Calculated properties

AM05+U predicts that AgCuScAlS4 in I-4 has an effective mass of electrons of 1.42 m0.

r²SCAN predicts that monoclinic Sr2CdPAs in P21/m has an effective mass of electrons of 0.36 m0.

PBEsol gives KTiF5 in Immm (remark: doubtful) an effective mass of electrons of 3.89 m0.

r²SCAN predicts that trigonal Cd3SSeTe in P3m1 has an effective mass of electrons of 0.10 m0.

vdW-DF gives rhombohedral cesium lithium sulfide CsLiS in R-3m an effective mass of electrons of 0.40 m0.

rVV10 gives AuBO2 in C2/c an effective mass of electrons of 0.73 m0.

r²SCAN predicts that Sr2SnS4 in P21/m has an effective mass of electrons of 0.47 m0.

rVV10 gives monoclinic ScClI2 in C2/m (remark: doubtful) an effective mass of electrons of 1.39 m0.

MS-PBEl gives monoclinic Sc3In3AlGaN8 in P2/m an effective mass of electrons of 0.24 m0.

r²SCAN predicts that AgAlSnTe2S2 in C2 (remark: doubtful) has an effective mass of electrons of 0.35 m0.

r²SCAN gives monoclinic potassium rubidium bismuth sulfide KRbBi2S4 in C2 an effective mass of electrons of 0.49 m0.

r²SCAN gives SrSc2TiO6 in P-3m1 an effective mass of electrons of 2.22 m0.

r²SCAN gives BaHfIrAl in F-43m (remark: doubtful: the gap is so narrow that the bands may be inverted) an effective mass of electrons of 0.22 m0.

r2SCAN+D3(BJ)-ATM predicts that monoclinic K4AuHCl2 in P2/m has an effective mass of electrons of 0.54 m0.

PBEsol gives rhombohedral indium gallium phosphide In2GaP3 in R3 an effective mass of electrons of 0.08 m0.

r²SCAN gives trigonal Zn3Ga3Si2TaO14 in P321 an effective mass of electrons of 0.35 m0.